{"compound": "trigonal AgPt8", "space_group": "P-31m", "method": "HSE06 hybrid DFT", "density of states within about 0.2 eV of the Fermi level [states/eV per atom]": 1.002}
{"compound": "cubic RhNaF6", "space_group": "Fm-3m", "method": "SevenNet-l3i5 (machine-learned potential)", "volume [Å³/atom]": 18}
{"compound": "orthorhombic AuHS", "space_group": "Aem2", "system": "isolated sheet, 1 layer thick", "method": "optB88-vdW", "electron affinity [eV]": 2.7}
{"compound": "orthorhombic Sn3Cu4AgNi8", "space_group": "Pmmm", "method": "r2SCAN meta-GGA", "lattice constant a [Å]": 3.836, "lattice constant b [Å]": 6.953, "lattice constant c [Å]": 7.654}
{"compound": "orthorhombic Zn2PdBa (001)", "space_group": "Cmcm", "system": "7.6 Å thin film", "method": "DFT-LDA", "remark": "doubtful: it includes the strain energy of another functional's geometry", "surface energy [J/m2]": 0.8}
{"compound": "monoclinic Sn5Cu3Au3Pd", "space_group": "Cm", "system": "neutral Cu monovacancy (next to 1 Au, 1 Cu, 1 Pd and 5 Sn), 36-atom supercell", "method": "r2SCAN meta-GGA", "mean outward shift of the defect site's first shell of neighbours [Å]": -0.036, "largest shift of a host atom [Å]": 0.175}
{"compound": "hexagonal ZnPtSr", "space_group": "P-6m2", "method": "MACE-MPA-0 (machine-learned potential)", "bulk modulus [GPa]": 55}
{"compound": "L12 TiPt3", "space_group": "Pm-3m", "system": "(311) surface, 7.1 Å film", "method": "DFT-LDA", "density of states within about 0.2 eV of the Fermi level [states/eV per atom]": 0.703}
{"compound": "monoclinic VNb3O8", "space_group": "C2/m", "method": "r2SCAN meta-GGA", "mean distance from V to its 4 nearest neighbours [Å]": 2.080, "mean distance from Nb to its 4 nearest neighbours [Å]": 1.924}
{"compound": "orthorhombic ordered Al0.25In0.75O", "space_group": "Amm2", "method": "rSCAN", "energy of mixing from InO and AlO in the I4/mmm structure [meV/atom]": -20.10}
{"compound": "rhombohedral perovskite CuLaO3", "method": "DFT (PBEsol)", "reflectance at 589 nm [%]": 42.97, "refractive index at 589 nm": 1.395, "extinction coefficient at 589 nm": 2.012, "refractive index at 193 nm": 2.007, "extinction coefficient at 193 nm": 0.725}
{"compound": "CsRbMgMnF6", "space_group": "Pmmm", "method": "HSE06 hybrid DFT", "largest spin moment on one atom [μB]": 4.259}
{"compound": "Ba4N2HBr", "space_group": "R-3m", "system": "(11-20) surface, 4.0 Å film", "method": "HISS", "computed smallest direct gap [eV]": 1.838}
{"compound": "hexagonal NiZr2P2 (10-10)", "space_group": "P6_3/mmc", "system": "13.0 Å thin film", "method": "SevenNet-0 (machine-learned potential)", "surface energy [J/m2]": 1.7}
{"compound": "tetragonal Co2TmB2C", "space_group": "I4/mmm", "method": "PBEsol+SOC", "density of states within about 0.2 eV of the Fermi level [states/eV per atom]": 1.856, "largest spin moment on one atom [μB]": 1.315, "largest orbital moment on one atom, in size [μB]": 2.276}
{"compound": "Cr2WMoN4", "space_group": "P3m1", "method": "DFT (PBEsol)", "lattice constant a [Å]": 2.771, "lattice constant c [Å]": 21.53}
{"compound": "PdAu3In3Sn3", "space_group": "P3m1", "system": "(11-20) surface, 8.9 Å film", "method": "HSE06 hybrid DFT", "computed band gap [eV]": 0.0}
{"compound": "tetragonal Rh6NbHf", "space_group": "P4/mmm", "method": "DFT (PBEsol)", "density of states within about 0.4 eV of the Fermi level [states/eV per atom]": 0.745}
{"compound": "tetragonal HfSc2Mg", "space_group": "P4/mmm", "method": "HSE06 hybrid DFT", "remark": "doubtful: it includes the strain energy of another functional's geometry", "formation energy [eV/atom]": 0.0}
{"compound": "elpasolite-type FeLiK2F6", "system": "substitutional Br on the F site, 1-in-24 replacement", "method": "HSE06 hybrid DFT", "substitution energy [eV]": 3.5}
{"compound": "hexagonal Al3Au2Y", "space_group": "P6/mmm", "system": "neutral Al monovacancy, 54-atom supercell", "method": "HSE06 hybrid DFT", "density of states within about 0.4 eV of the Fermi level [states/eV per atom]": 0.242}
{"compound": "rhombohedral ZnRh4Sc3 (10-10)", "space_group": "R-3m", "system": "3.8 Å thin film", "method": "HSE06 hybrid DFT", "remark": "doubtful: it includes the strain energy of another functional's geometry", "surface energy [J/m2]": 2.0}
{"compound": "tetragonal Bi2O2Te", "space_group": "I4/mmm", "system": "substitutional H on the O site, 10% H doping", "method": "mBEEF", "density of states within about 0.4 eV of the Fermi level [states/eV per atom]": 0.188}
{"compound": "tetragonal Mo5W4Zr (101)", "space_group": "P4/mmm", "system": "12.4 Å thin film", "method": "MACE-MPA-0 (machine-learned potential)", "surface energy [J/m2]": 3.3}